Calculated properties

formula & system & functional & remark & result \\
\hline
otherwise hydrogen-covered (000$\bar{1}$) face of 4H-SiC with bilayer steps & reaction BH3(g) → BH2* + H* (dissociative adsorption; BH2 goes to the C atom and H to the Si atom) at an atom of a step's edge and a top atom bonded to it (bare Si and bare C), 2.62 nm² surface cell & RPBE//r2SCAN+rVV10 & r2SCAN+rVV10 missed its lab check on barriers & activation barrier (from the adsorbed state) 0.06 eV; transition-state energy (relative to the separated reactants) -1.56 eV; reverse barrier 1.16 eV \\
α-quartz SiO$_{2}$(0001) with a surface F density of 9.7 nm⁻² & etch step (*O)SiF3 + HCl(g) → *OH + SiClF3(g) (HCl breaking the last Si-O back bond; once the site has reacted with 1 HF), 1.44 nm² surface cell & HSE06-D3(BJ)//r2SCAN+rVV10 with a CCSD(T) cluster correction & r2SCAN+rVV10 missed its lab check on barriers; a higher saddle may lie on the way & activation barrier (from the adsorbed state) 1.93 eV; transition-state energy (relative to the separated reactants) 1.73 eV; reverse barrier (from the adsorbed products) 1.66 eV; overall barrier (largest rise from any state to a later one, desorption included) 1.93 eV \\
bare Si(100), with buckled dimers (p(2×2)) & etch step (*Si)2(*SiBr)SiBr → (*Si)2SiBr2 + *Si (Br moving from its neighbour; once the site has reacted with 1 Br2), 1.18 nm² cell & r2SCAN+rVV10 & this method missed its lab check on barriers & activation barrier 1.68 eV \\
Ge(111) surface with each topmost Ge atom bonded to one H atom & etch step (*Ge)3GeH + H2O(g) + NH3(g) → (*Ge)3Ge(OH) + H2(g) + NH3(g) (H2O replacing H, with NH3 as the proton's relay), 1.25 nm² surface cell & r2SCAN+rVV10 & this method missed its lab check on barriers & activation barrier (from the adsorbed state) 1.31 eV; transition-state energy (relative to the separated reactants) 0.73 eV; reverse barrier (from the adsorbed products) 1.01 eV \\
amorphous Al$_{2}$O$_{3}$ with 7.2 OH/nm² & reaction O-H* + InCp → O-In* + CpH (InCp = (cyclopentadienyl)indium), 1.11 nm² supercell & optB88-vdW//r2SCAN+rVV10 & r2SCAN+rVV10 missed its lab check on barriers; one patch of a glass that a learned potential made; the adsorbed molecule has a nearly broken bond; the slab has a lower form & activation barrier (from the adsorbed state) 0.81 eV \\
hydroxylated wurtzite ZnO(0001), with 5.6 bridging OH per nm² & reaction O-H* + Sn(NMe2)4 → O-Sn(NMe2)3* + HNMe2 (first ligand exchange), 1.08 nm² cell & HSE06-D3(BJ)//r2SCAN+rVV10 & r2SCAN+rVV10 missed its lab check on barriers; the polar slab has an unscreened field & activation barrier (from the adsorbed state) 0.26 eV; transition-state energy (relative to the separated reactants) -2.12 eV; reverse barrier (from the adsorbed products) 0.52 eV; overall barrier (largest rise from any state to a later one, desorption included) 0.74 eV \\
amorphous Si3N4 with 4.3 NH2 and 4.3 NH per nm² & reaction N-H* + WOCl4 → N-WCl4(OH)*, 1.16 nm² cell & r2SCAN+rVV10 & this method missed its lab check on barriers; includes a surface proton's move; its edge-sharing tetrahedra may be unusually reactive; one patch of a glass that a learned potential made; other bonds change too; the slab has a lower form & activation barrier (from the adsorbed state) 1.34 eV \\
fluorinated In$_{2}$O$_{3}$(111) surface of the bixbyite phase at a F coverage of 3.4 nm⁻² & ligand transfer F* + SiHCl(CH3)2 → H* + SiFCl(CH3)2, which hands H to a top In atom (originally bonded to 3 O and 3 F), 1.78 nm² surface cell & RPBE//r2SCAN+rVV10 & r2SCAN+rVV10 missed its lab check on barriers & activation barrier (from the adsorbed state) 1.08 eV; transition-state energy (relative to the separated reactants) 1.46 eV; reverse barrier (from the adsorbed products) 1.16 eV; overall barrier (largest rise from any state to a later one, desorption included) 1.46 eV \\